DFT results

According to r²SCAN ΔSCF, a Re substitutional on Ga (Re_Ga) in zinc blende GaAs (space group F-43m) (charge 0, atom: As with 1 Re at 2.40 Å and 3 Ga at 2.48 Å, 2.4 Å from the defect) (remark: such values missed their lab check; one k-point can split like atoms by about 0.3 eV) has an As 3d core-level shift relative to the perfect crystal of -0.08 eV, an initial-state As 3d binding-energy shift with respect to the pristine crystal of -0.03 eV and a core-hole screening component of the arsenic 3d XPS chemical shift vs. the defect-free crystal of -0.05 eV.